Simulation summary

At the r2SCAN level, ordered CaS0.5Se0.5 [P4/mmm, no. 123] ((001)-plane biaxial strain: +0.75%) shows a lattice constant a of 4.152 Å, a lattice constant c of 5.813 Å, a density of 3.168 g/cm³, a mean distance to the nearest neighbour of 2.906 Å, a shortest distance from Ca to its first shell of neighbours of 2.906 Å and a longest distance from Ca to its first shell of neighbours of 2.936 Å.